Calculated properties

At the r2SCAN meta-GGA level, the Mn_Ru–Mn_Ru defect pair in ruthenium (space group P63/mmc, no. 194) (supercell of 96 sites, pair 3.78 Å apart on sites 3.79 Å apart with 4 host neighbours in common, moments aligned parallel) (remark: not checked against measurements; the functionals find different magnetic states; this functional magnetizes the host in some of these cells, perhaps spuriously) shows an energy of the antiparallel-moment state relative to this magnetic state of 0.072 eV.